Computed values

- BaCuSF, (100)-oriented slab, ~8 Å thick, outermost F replaced by H: N12-SX valence band maximum below the vacuum level 4.07 eV
- Cu2GeSe2Te in Imm2, (100) surface, 8.1 Å film: r²SCAN valence band maximum below the vacuum level 4.98 eV
- AcHO$_{2}$ in #11, (100) face, slab thickness = 17.3 Å: HSE06 valence band maximum below the vacuum level 5.29 eV
- KBr$_{2}$ in #12, (010) face, slab thickness = 9.8 Å: PBEsol valence band maximum below the vacuum level 6.14 eV
- MoO2Cl2, N substituting for O (site 2 of 2) in a sheet, 12.5% N: PBEsol valence band maximum below the vacuum level 7.55 eV
- ThCuAsO in #129, (100) face, slab thickness = 7.9 Å: HSE06 valence band maximum below the vacuum level 3.29 eV
- CaBiO$_{2}$I in #63, (110) face, slab thickness = 15.7 Å: LDA valence band maximum below the vacuum level 5.66 eV
- K$_{2}$CdSnS$_{4}$ in #5, (100) face, slab thickness = 17.7 Å: HSE06 valence band maximum below the vacuum level 6.38 eV
- CdHgTe2 in Pnma, (100) surface, 11.6 Å film: PBEsol valence band maximum below the vacuum level 5.20 eV
- KNa$_{2}$P in #59, (100) face, slab thickness = 14.7 Å: HSE12 valence band maximum below the vacuum level 3.55 eV
- Cs$_{2}$Ga$_{2}$As$_{2}$O, (110)-oriented slab, ~8 Å thick, indexed on the ordered crystal's axes, outermost Cs replaced by Tl: r²SCAN valence band maximum below the vacuum level 4.66 eV
- CsO$_{3}$Br in #160, (11$\bar{2}$0) face, slab thickness = 16.1 Å: HSE06 valence band maximum below the vacuum level 7.38 eV
- Sc$_{2}$S$_{3}$ in #167, (10$\bar{1}$0) face, slab thickness = 5.5 Å: r²SCAN+rVV10 valence band maximum below the vacuum level 6.97 eV
- Pd$_{2}$Se$_{3}$ in #63, free-standing 2D crystal, 3-layer-thick film: HSE06+D3 valence band maximum below the vacuum level 5.48 eV
- ScAlO$_{3}$ in #11, (010) face, slab thickness = 9.7 Å: r²SCAN valence band maximum below the vacuum level 5.65 eV
- In$_{2}$Ga$_{2}$AlAs$_{5}$ in #119, (100) face, slab thickness = 4.1 Å: HSE06 valence band maximum below the vacuum level 5.58 eV
- BiSbSeTe$_{2}$, free-standing 2D crystal: MS1 (remark: doubtful) valence band maximum below the vacuum level 5.20 eV
- Bi$_{2}$SSe$_{2}$ in #160, free-standing 2D crystal, 3-layer-thick film: optB86b-vdW (remark: doubtful) valence band maximum below the vacuum level 6.42 eV
- NbVO$_{5}$ in #11, (010) face, slab thickness = 9.2 Å: HISS valence band maximum below the vacuum level 8.33 eV
- Ce2N2Se in P-3m1, (10-11) surface, 6.1 Å film: r²SCAN+D3(BJ)-ATM valence band maximum below the vacuum level 2.82 eV
- Cs$_{2}$MoOBr$_{5}$ in #107, (100) face, slab thickness = 11.2 Å: PBEsol valence band maximum below the vacuum level 5.27 eV
- CdHg$_{2}$S$_{3}$ in #44, (010) face, slab thickness = 12.4 Å: HSE06 valence band maximum below the vacuum level 6.35 eV
- SiS$_{2}$, (010)-oriented slab, ~12 Å thick, outermost S replaced by O: HISS valence band maximum below the vacuum level 8.17 eV
- K3F2Br in Immm, (100) surface, 6.4 Å film: PBEsol valence band maximum below the vacuum level 4.66 eV